Simulation summary

When wurtzite GaN with Be on 12.5% of the cation sites and Ti on 12.5% of the cation sites (stress-free, one quasi-random Ga36Be6Ti6N48 cell) is calculated with r2SCAN+rVV10, the mean Born effective charge of Ga, ⊥ c is 2.69 e, the average Born effective charge of Ga, ∥ c is 2.83 e, the mean Born effective charge of Ti, ⊥ c is 3.53 e, the average Born effective charge of Ti, ∥ c is 4.04 e, the mean Born effective charge of Be, ⊥ c is 1.87 e and the average Born effective charge of Be, ∥ c is 1.99 e.

As measured, SiC (4H, P63mc) has a defect level below the conduction band of 0.15 eV (for Cr, donor), a defect level below the conduction band of 0.18 eV (for Cr, donor) and a defect level below the conduction band of 0.15 eV (for Cr, acceptor). When a Cr<sub>Si</sub> center in 4H-carborundum in P6<sub>3</sub>mc, no. 186 (on the 2b site with 4 C neighbours at a mean 1.89 Å) is calculated with r2SCAN with HSE06 band edges (remark: less sure for a partly filled d or f shell; the host's gap may be too narrow; this method missed its lab check), the (+/0) donor level above the valence band is 0.49 eV, the (+/0) donor level below the conduction band is 2.64 eV, the (0/-) acceptor level above the valence band is 2.67 eV and the (0/-) acceptor level below the conduction band is 0.47 eV.

We ran r2SCAN+rVV10 on O<sub>3</sub> adsorbed on amorphous SiO<sub>2</sub> (OSiMe3: 2.1 nm⁻², OH: 2.1 nm⁻²) (coverage 0.69 per nm², intact) (remark: one small patch, and a learned potential made the glass; the surface is metastable, as it has a lower form; at best metastable, as a reacted form is lower in r2SCAN+rVV10) and found that its deformation energy of the surface is 0.04 eV, its adsorbate contribution to the deformation energy is 0.00 eV, its interaction energy (E<sub>int</sub>) of the distorted fragments, adsorbate and surface is -0.37 eV, its nonlocal dispersion contribution to the adsorption energy is -0.21 eV, its ZPE change on adsorption is 0.03 eV and its ω<sub>max</sub> of the adsorbate (harmonic) is 1230 1/cm.

When the reaction Mo((CH3)3CN)2(N(CH3)2)2* → Mo((CH3)3CN)2(N(CH3)2)* + N(CH3)2* on Mo(110) precovered with 3.4 N(CH3)2 per nm² (1.75 nm² cell) is calculated with RPBE//rev-vdW-DF2, the apparent activation barrier, referenced to the gas-phase reactant is 6.20 eV.